Task: estimate the PBEsol result for an Au2Nb(11-20) slab (#191) (film 4.6 angstroms in thickness).
Answer: E_surf 1.6 J/m²

Q: What does LDA give for a Se3Sn3Te(100) slab (#11) (film 8.8 angstroms in thickness)?
A: The E_surf is 0.2 J/m².

Q: What does r2SCAN give for an AuGaZr(110) slab (#62) (film 3.4 angstroms in thickness)?
A: The E_surf is 1.6 J/m².

Task: estimate the LDA result for a Mo2Nb(001) slab (#139) (film 19.1 angstroms in thickness) (remark: doubtful: it includes the strain energy of another functional's geometry).
Answer: E_surf 4.1 J/m²

Task: estimate the PBEsol result for an AlB3N4(11-20) slab (#160) (film 4.0 angstroms in thickness).
Answer: E_surf 2.1 J/m²

Task: estimate the LDA result for a (11-20) slab of copper indium disulfide (CuInS2) (#160) (film 5.8 angstroms in thickness) (remark: doubtful: it includes the strain energy of another functional's geometry).
Answer: E_surf 0.6 J/m²

Task: estimate the MACE-MPA-0 (machine-learned potential) result for a Ni4Pt(110) slab (#87) (film 4.0 angstroms in thickness).
Answer: E_surf 2.3 J/m²

Q: What does PBEsol give for the (100) surface of α-cristobalite GeO2 (P41212) (7.5 Å film)?
A: The E_surf is 0.4 J/m².